DFT results

Within HSE06, a F atom occupying an O lattice site neighboring a Mg atom occupying a Ti lattice site in tetragonal STO (charge 0, spin 1/2, on the O site with 4 Sr and 2 Ti at a mean 2.49 Å, about C1 symmetry, nucleus: Mg with 5 O at 1.99 to 2.04 Å and 1 F at 2.02 Å, part of the defect, 2.04 Å from the atom with the most spin) (remark: this charge is never the stable one; some of the distortion may be the host's own) is found to have an e²qQ/h for ²⁵Mg of 3.88 MHz, a η_EFG of 0.63, a N↑ − N↓ in the atom's Voronoi cell of -0.004 electrons, a spin-up minus spin-down s occupation in the atom's PAW sphere of -0.001 electrons, a Np↑ − Np↓ in the atom's PAW sphere of -0.001 electrons and a d-orbital spin population in the atom's PAW sphere of -0.001 electrons.
A Ga atom occupying an Al lattice site neighboring a Mg atom occupying an Al lattice site in theta-aluminum oxide (charge 0, spin 1/2, on the Al site with 4 O at a mean 1.77 Å and the Al site with 6 O at a mean 1.93 Å, about C1 symmetry, nucleus: Mg with 6 O at 1.96 to 2.13 Å, part of the defect, 2.13 Å from the atom with the most spin) was studied in HSE06 (remark: HSE06, which gave the structure, may spread the hole too far), where its e²qQ/h for ²⁵Mg equals 8.57 MHz, its η_EFG equals 0.37, its N↑ − N↓ in the atom's Voronoi cell equals -0.004 electrons, its spin-up minus spin-down s occupation in the atom's PAW sphere equals -0.001 electrons and its Np↑ − Np↓ in the atom's PAW sphere equals -0.001 electrons.
Within DD-PBE0 on HSE06 geometries, a C atom occupying an O lattice site neighboring a Mg atom occupying a Hf lattice site in monoclinic hafnia (charge +1, spin 1/2, on the O site with 3 Hf at a mean 2.08 Å, about C1 symmetry, nucleus: Mg with 6 O at 1.97 to 2.46 Å and 1 C at 2.16 Å, part of the defect, 2.16 Å from the atom with the most spin) is found to have an e²qQ/h for ²⁵Mg of 10.7 MHz and a N↑ − N↓ in the atom's Voronoi cell of 0.049 electrons.
An Al atom occupying a Mg lattice site neighboring a Sc atom occupying a Mg lattice site in cubic MgO (magnesium oxide) in Fm-3m (charge +1, spin 1/2, about C2v symmetry, nucleus: Mg with 6 O at 2.08 to 2.35 Å, 2.99 Å from the atom with the most spin, mean of 2 alike) was studied in PBEsol on HSE06 geometries, where its e²qQ/h for ²⁵Mg equals 5.64 MHz and its N↑ − N↓ in the atom's Voronoi cell equals 0.024 electrons.
Antisite C on the Si sublattice neighboring a Mg atom occupying a Si lattice site in 4H-silicon carbide (4H polytype, charge +1, spin 3/2, on the hexagonal site of Si and the quasi-cubic site of Si, about Cs symmetry, nucleus: Mg with 4 C at 2.13 to 2.24 Å, part of the defect, 3.02 Å from the atom with the most spin) was studied in HSE06 (remark: the sign means little, as η is near 1), where its e²qQ/h for ²⁵Mg equals 7.55 MHz and its η_EFG equals 0.94.
Within PBEsol on HSE06 geometries, a Mg atom occupying a Hf lattice site neighboring an O vacancy in HfZrO4 (HZO) in Pc (polar orthorhombic phase, Hf and Zr in alternate (001) planes, charge -1, spin 1/2, on the O site with 2 Hf and 1 Zr at a mean 2.11 Å, about C1 symmetry, nucleus: Mg with 5 O at 2.09 to 2.19 Å, part of the defect, 3.97 Å from the atom with the most spin) is found to have an e²qQ/h for ²⁵Mg of -7.09 MHz and a N↑ − N↓ in the atom's Voronoi cell of 0.108 electrons.
Within HSE06, Mg on B's site next to interstitial H in h-BN in P63/mmc (at the measured lattice, charge +1, spin 1/2, about C1 symmetry, nucleus: Mg with 4 N at 1.96 to 2.12 Å and 1 H at 2.12 Å, part of the defect, 2.0 Å from the atom with the most spin) is found to have an e²qQ/h for ²⁵Mg of -12.0 MHz, a η_EFG of 0.49, a N↑ − N↓ in the atom's Voronoi cell of 0.000 electrons, a spin-up minus spin-down s occupation in the atom's PAW sphere of -0.003 electrons and a d-orbital spin population in the atom's PAW sphere of 0.003 electrons.
A Mg atom occupying a Zr lattice site neighboring a Ti atom occupying a Zr lattice site in monoclinic zirconium dioxide in P21/c (charge -1, spin 1/2, about C1 symmetry, nucleus: Mg with 6 O at 2.10 to 2.27 Å, part of the defect, 2.17 Å from the atom with the most spin) was studied in r²SCAN on HSE06 geometries (remark: this charge is never the stable one), where its e²qQ/h for ²⁵Mg equals -5.92 MHz and its N↑ − N↓ in the atom's Voronoi cell equals -0.004 electrons.
A Ge atom occupying an Al lattice site neighboring a Mg atom occupying an Al lattice site in 2H-aluminum nitride (charge +1, spin 1/2, about Cs symmetry, nucleus: Mg with 4 N at 1.99 to 2.20 Å, part of the defect, 2.2 Å from the atom with the most spin) was studied in DD-PBE0 on HSE06 geometries, where its e²qQ/h for ²⁵Mg equals 20.6 MHz and its N↑ − N↓ in the atom's Voronoi cell equals 0.028 electrons.
Mg on C's site next to N on C's site in C in Fd-3m (charge +1, spin 1, about C3v symmetry, nucleus: Mg with 1 N at 1.80 Å and 11 C at 1.87 to 2.55 Å, part of the defect, 1.87 Å from the atom with the most spin) was studied in r²SCAN on HSE06 geometries, where its e²qQ/h for ²⁵Mg equals -15.6 MHz and its N↑ − N↓ in the atom's Voronoi cell equals 0.121 electrons.